First-principles data

HSE06 with spin–orbit coupling run on AgSc(SeO4)2 in C2/m, electrons finished: max. power factor/τ (T = 300 K) = 5.6 ×10¹⁰ W/(m K² s), max. power factor/τ (T = 600 K) = 18 ×10¹⁰ W/(m K² s), max. power factor/τ (T = 900 K) = 29 ×10¹⁰ W/(m K² s)
r²SCAN with spin–orbit coupling run on cubic cesium potassium antimonide (CsK₂Sb) in Fm3̄m, #225, positive charge carriers (holes) finished: max. power factor/τ (T = 300 K) = 25 ×10¹⁰ W/(m K² s), max. power factor/τ (T = 600 K) = 41 ×10¹⁰ W/(m K² s), max. power factor/τ (T = 900 K) = 47 ×10¹⁰ W/(m K² s)